Simulation summary

## monoclinic CoCu4Si2S7 in C2
r2SCAN+rVV10 results
remark: not the ground state
maximum local spin moment: 2.307 μB

## tetragonal Ga2Co4Mn2C in I4/mmm, (101) surface plane, film thickness 12.6 Å
hybrid DFT (HSE06) results
maximum local spin moment: 3.509 μB